ScTaO4 [P-4m2] / PBE / cell parameter a 3.514 Å / c-axis length 5.247 Å / ρ_calc 7.428 g/cc / mean nearest-neighbor separation 2.019 Å
monoclinic In2Cu3ScO6 [C2/m] / r2SCAN / volume 13.4 Å³ per atom